Calculated properties

4L-WS<sub>2</sub> in the AbA-BcB-CbC-BaB configuration, site order: bottom to top, uppercase = anion; rev-vdW-DF2 with spin-orbit coupling (remark: not checked against measurements); share of the conduction band minimum on layer 1 from the bottom: 41 %; share of the conduction band minimum on layer 2 from the bottom: 45 %; share of the conduction band minimum on layer 3 from the bottom: 12 %; share of the conduction band minimum on layer 4 from the bottom: 2 %
a 4-layer stack of InSe in AbbA BaaB AccA CaaC stacking, sites lettered from the bottom, anions in capitals; HSE06 on r2SCAN+rVV10 geometries (remark: not checked against measurements); share of the conduction band minimum on layer 1 from the bottom: 18 %; share of the conduction band minimum on layer 2 from the bottom: 30 %; share of the conduction band minimum on layer 3 from the bottom: 32 %; share of the conduction band minimum on layer 4 from the bottom: 20 %
a 4-layer stack of BN in Ab Ca Ab Bc stacking, sites lettered from the bottom, anions in capitals; r2SCAN+rVV10 (remark: not checked against measurements); share of the conduction band minimum on layer 1 from the bottom: 6 %; share of the conduction band minimum on layer 2 from the bottom: 21 %; share of the conduction band minimum on layer 3 from the bottom: 40 %; share of the conduction band minimum on layer 4 from the bottom: 33 %